{"compound": "aqueous conversion of [Fe(C2HO4)(H2O)4]⁺ (octahedral, quintet, ligand bound by 2 carboxyl O, protonated at carboxyl O) to [Fe(C2HO4)(H2O)5]⁺ (octahedral, quintet, ligand bound by 1 carboxyl O, protonated at carboxyl O)", "system": "balanced by liquid water; ligand, in any protonation state: oxalate", "method": "r²SCAN-D4/SMD//B3LYP-D4 with no outer waters", "remark": "not checked against measurements", "standard Gibbs energy change at 25 °C [kJ/mol]": 14.1}
{"compound": "aqueous conversion of [Pb(C3H3O4)(H2O)3]⁺ (roughly square pyramidal, singlet, ligand bound by 2 carboxyl O, protonated at carboxyl O) to [Pb(C3H3O4)(H2O)5]⁺ (capped trigonal prismatic, singlet, ligand bound by 2 carboxyl O, protonated at carboxyl O)", "system": "balanced by liquid water; ligand, in any protonation state: malonate", "method": "r²SCAN-D4/SMD//B3LYP-D4 with no outer waters", "remark": "not checked against measurements", "standard Gibbs energy change at 25 °C [kJ/mol]": 5.7}
{"compound": "the aqueous conversion of [Ba(H2O)9]²⁺ (tricapped trigonal prismatic, singlet) to [Ba(H2O)8]²⁺ (square antiprismatic, singlet)", "system": "balanced by liquid water", "method": "PBE0-D3(BJ)/SMD//B3LYP-D4 with no outer waters", "remark": "not checked against measurements", "standard Gibbs energy change at 25 °C [kJ/mol]": -3.5}
{"compound": "aqueous conversion of [CdBr(H2O)5]⁺ (distorted octahedral, singlet) to [CdBr(H2O)4]⁺ (trigonal bipyramidal, singlet)", "system": "reaction balanced with liquid water", "method": "ωB97M-V/SMD//B3LYP-D4 with no outer waters", "remark": "not checked against measurements", "standard Gibbs energy change at 25 °C [kJ/mol]": 4.3}